Simulation summary

## amorphous form of InGaZnO<sub>4</sub>, O atom (bonded to 1 In, 1 Ga and 1 Zn; 3.00 Å from the defect) at interstitial H (charge -1; as a hydroxyl; nearest metals Ga at 2.5 Å, Ga at 2.7 Å, In at 2.7 Å, Zn at 2.7 Å and Ga at 2.8 Å)
r²SCAN results
remark: not checked against measurements; a learned potential made the glass; it may ionize in a larger cell; metals trap two of the electrons, and in HSE06 such forms are almost never as stable as charge +1; includes a lasting rearrangement of the glass; without the cell's charged background, about 0.2 eV higher per unit of positive charge; with the core hole its sign may differ
initial-state chemical shift of the O 1s binding energy from its mean in the defect-free film: -0.37 eV
ΔE<sub>B</sub>(O 1s, initial state) with respect to the same site in the defect-free cell: -0.02 eV